DFT results

CdPt2Sr2 [Immm] (applied [100]–[010] shear of +2.25%) was studied in DFT-PBEsol, where its electronic DOS in a window of about ±0.2 eV centered on the Fermi energy equals 0.442 states/eV per atom, its E_strained − E_unstrained equals 1.335 meV/atom and its τ equals 0.815 GPa.
Within rVV10, Zn2Sn3MgO6 [P3m1] is found to have a volume per atom of 16.0 Å³ per atom.
Within SCAN, Ta2Mo2Ge3Si5 [Amm2] (remark: doubtful: it includes the strain energy of another functional's geometry) is found to have a formation energy of -0.29 eV per atom.
Within DFT (LDA), ordered Hf0.75Ti0.25Se2 [C2/m] is found to have a ρ_calc of 7.427 g cm⁻³, a ⟨d_NN⟩ of 2.549 Å, an a-axis lattice constant of 12.99 Å, a b-axis length of 7.274 Å, a c-axis lattice parameter of 5.749 Å and an interaxial angle β in the conventional cell of 90.21 degrees.
ordered Sn0.5Si0.25Ge0.25O2 [Cmmm] was studied in rigid-ion Morse (force field) (remark: without LO-TO splitting), where its top zone-centre optical mode equals 932 cm-1.
CuCs2SbF6 [P4/mmm] was studied in SevenNet-0 (machine-learned potential), where its volume per atom equals 20.8 Å³ per atom.
Experimentally, AlDy (Pm-3m) has a = 3.683 Å (CsCl type, X-ray diffraction). Experimentally, AlDy (rhombic, Pbcm) has a density of 6.783 g/cm³ (X-ray density). CsCl-type AlDy was studied in DFT-PBEsol, where its ρ_calc equals 6.998 g cm⁻³, its ⟨d_NN⟩ equals 3.080 Å, its a-axis lattice constant equals 3.556 Å and its mean distance d_avg of the 8 nearest atoms from the Dy site equals 3.080 Å.
Al9Pt2 [P2_1/c] (biaxially strained by +1.5% in the (001) plane) was studied in DFT-PBEsol, where its volume per atom equals 16.6 Å³ per atom.
Within DFT-PBE, Ti2Co [Fm-3m] (remark: without LO-TO splitting) is found to have a top zone-centre optical mode of 265 cm-1.
A 2D sheet of SnTiSe4 (biaxial strain ε_∥ = +2.4%) was studied in DFT-PBE, where its E_strained − E_unstrained equals 9.065 meV/atom and its average in-plane stress σ_2D (+ tensile, − compressive) equals 1.553 N/m.
Hg3SSe2 [I-4m2] (constrained to the Cd3SSe2 lattice) was studied in DFT-PBE (remark: without LO-TO splitting), where its top zone-centre optical mode equals 227 cm-1.
Hg6S3SeTe2 [P3m1] was studied in Stillinger-Weber (force field) (remark: without LO-TO splitting), where its top zone-centre optical mode equals 335 cm-1.
Within DFT-PBEsol, NbNaS3 [R3c] is found to have a computed energy band gap of 0.74 eV.
Within PBE+U, MnNi6Ag6O14 [R-3] is found to have an a-axis lattice constant of 7.936 Å and a c-axis lattice parameter of 16.70 Å.
Within PET-MAD-S 1.6 (machine-learned potential), TiSiC2 [P3m1] is found to have a minimum optical phonon frequency ω_min at the Γ point (imaginary modes negative) of 120.1 cm-1.
Ga7PAs6 [R3] was studied in DFT-PBEsol, where its shear sound speed (polycrystalline) equals 2.939 km/s and its Θ_D (elastic) equals 345.0 K.
In2Sc2As3N [I4/mmm] was studied in PBEsol+SOC (remark: doubtful), where its electronic DOS in a window of about ±0.2 eV centered on the Fermi energy equals 0.167 states/eV per atom.
Within MACE-MPA-0 (machine-learned potential), Co3Hf3GeSi2 [P-6] (applied [11-20]–[0001] shear of +6.75%) is found to have an E_strained − E_unstrained of 28.50 meV/atom and a τ of 9.067 GPa.
Within DFT-PBE, SnGe2Si2 [R3m] (-2.4% biaxial strain in the (0001) plane) is found to have an a-axis lattice constant of 3.975 Å, a c-axis lattice parameter of 51.94 Å, a ρ_calc of 4.487 g cm⁻³, a ⟨d_NN⟩ of 2.461 Å, a shortest Sn–X distance (X in the first shell) of 2.601 Å and a longest Sn–neighbour distance in the first coordination sphere of 2.755 Å.
Within rev-vdW-DF2, SnCdO2 [Cm] (-1% biaxial strain in the (010) plane) is found to have an E_strained − E_unstrained of 0.963 meV/atom and a ⟨σ_∥⟩ (tension positive) of -0.944 GPa.
ordered Zr0.25Ti0.75N [C2/m] (+1.5% strain applied along the [001] axis) was studied in DFT-PBE, where its electronic DOS in a window of about ±0.2 eV centered on the Fermi energy equals 0.420 states/eV per atom, its E_strained − E_unstrained equals 2.490 meV/atom and its stress along the uniaxial loading direction (positive for tension) equals 5.247 GPa.
Within DFT-PBEsol, Hf2PbSrO6 [Amm2] (-0.8% strain applied along the [010] axis) is found to have an a-axis lattice constant of 4.143 Å, a b-axis length of 8.108 Å, a c-axis lattice parameter of 8.165 Å, a ρ_calc of 9.055 g cm⁻³, a ⟨d_NN⟩ of 2.149 Å and a shortest O–X distance (X in the first shell) of 2.027 Å.
Within DFT (LDA), ordered In0.5Al0.5P [P-4m2] (under biaxial strain of +1.6% in the (001) plane, other dimensions fixed) is found to have a minimum optical phonon frequency ω_min at the Γ point (imaginary modes negative) of 103.5 cm-1.
γ-Ge3N4 [Fd-3m] (biaxially strained by -0.75% in the (001) plane) was studied in PET-MAD-S 1.6 (machine-learned potential), where its E_strained − E_unstrained equals 1.475 meV/atom and its ⟨σ_∥⟩ (tension positive) equals -3.182 GPa.